Computed values

## ordered PtS0.5Se1.5 [#164]
GFN1-xTB (tight binding) results
electronic density of states near the Fermi level (within about 0.4 eV): 0.327 states/eV per atom

## YPtIn [#157], neutral Va_{Pt} center (next to 3 In and 6 Y), 27-atom cell
r²SCAN results
electronic density of states near the Fermi level (within about 0.4 eV): 0.607 states/eV per atom

## Si4CGe3 [#38], neutral Va_{Si} center (next to 2 C), 32-atom cell
GFN1-xTB (tight binding) results
electronic density of states near the Fermi level (within about 0.4 eV): 0.383 states/eV per atom

## ordered Ta0.5Nb0.5C [#166], neutral Ta_{Nb} center, 28-atom cell
r²SCAN results
electronic density of states near the Fermi level (within about 0.4 eV): 0.315 states/eV per atom

## Ba2Pd4Bi3As [#107]
GGA-PBEsol results
electronic density of states near the Fermi level (within about 0.4 eV): 0.576 states/eV per atom

## HfZrCN [R3m], neutral O interstitial, 28-atom cell
GGA-PBE results
electronic density of states near the Fermi level (within about 0.4 eV): 0.207 states/eV per atom

## MoTaSTe3 [#156], Bi_{Te} center (site 3 of 3), 8.33% Bi
PBE+D3(BJ) results
remark: doubtful
electronic density of states near the Fermi level (within about 0.4 eV): 0.559 states/eV per atom

## ZrTe2 [#164], neutral Va_{Zr} center, 27-atom cell
PBE+D3(BJ) results
electronic density of states near the Fermi level (within about 0.4 eV): 0.367 states/eV per atom

## FeCoPt6Ni4 [#139]
GGA-PBE results
electronic density of states near the Fermi level (within about 0.4 eV): 1.216 states/eV per atom
spin polarization near E_F: -36.65 %
largest single-site spin moment (m_max): 3.019 Bohr magnetons

## alpha-BiFeO3
GGA-PBE results
remark: not the ground state
electronic density of states near the Fermi level (within about 0.4 eV): 0.581 states/eV per atom
spin polarization near E_F: -51.70 %
largest single-site spin moment (m_max): 3.236 Bohr magnetons
experiment: ordered moment 3.7 μB (perovskite, for Fe, neutron diffraction)

## K4Sb3 [#63]
GGA-PBE results
electronic density of states near the Fermi level (within about 0.4 eV): 0.338 states/eV per atom

## Ti3SeS2 [#187], Hf_{Ti} center (next to 3 S and 3 Se), 1 in 12
GFN1-xTB (tight binding) results
electronic density of states near the Fermi level (within about 0.4 eV): 2.611 states/eV per atom

## Ge2Si4C [#8], Mg_{Si} center (site 1 of 8), 1 in 16
r²SCAN results
electronic density of states near the Fermi level (within about 0.4 eV): 0.115 states/eV per atom

## Nb2W2Mo [#139], Hf_{Nb} center, 10% Hf
GGA-PBEsol results
electronic density of states near the Fermi level (within about 0.4 eV): 0.548 states/eV per atom

## AuMn [#221], neutral Mn_{Au} center, 32-atom cell
r²SCAN results
electronic density of states near the Fermi level (within about 0.4 eV): 0.486 states/eV per atom
spin polarization near E_F: -8.65 %
net magnetic moment of the simulation cell (spin only): 4.38 Bohr magnetons
largest single-site spin moment (m_max): 4.108 Bohr magnetons

## TiTaCN [#160], neutral Va_{Ti} center, 28-atom cell
rev-vdW-DF2 results
electronic density of states near the Fermi level (within about 0.4 eV): 0.263 states/eV per atom

## WGeSi [Cm]
GGA-PBE results
electronic density of states near the Fermi level (within about 0.4 eV): 0.212 states/eV per atom

## SnCoO2 [R-3m]
r²SCAN results
electronic density of states near the Fermi level (within about 0.4 eV): 0.183 states/eV per atom

## Rb2PdAgF6 [#139]
rev-vdW-DF2 results
electronic density of states near the Fermi level (within about 0.4 eV): 0.288 states/eV per atom

## LiPtAl2 [#225], neutral Va_{Al} center, 32-atom cell
GGA-PBEsol results
electronic density of states near the Fermi level (within about 0.4 eV): 0.280 states/eV per atom

## TaNbW2S8, I substituting for S (next to 1 Nb, 1 Ta and 1 W) in a sheet, 1 in 24
r²SCAN+SOC results
electronic density of states near the Fermi level (within about 0.4 eV): 0.342 states/eV per atom

## Pt5Cu3Al2 [#12]
r²SCAN results
electronic density of states near the Fermi level (within about 0.4 eV): 0.461 states/eV per atom

## NbWSSe3 [#156], neutral W_{Se} center (site 2 of 3), 24-atom cell
GFN1-xTB (tight binding) results
remark: doubtful: it relaxed to a cell whose proportions differ from the given one's by over 8%
electronic density of states near the Fermi level (within about 0.4 eV): 0.500 states/eV per atom

## LaFe4P12 [#204]
GGA-PBEsol results
electronic density of states near the Fermi level (within about 0.4 eV): 0.290 states/eV per atom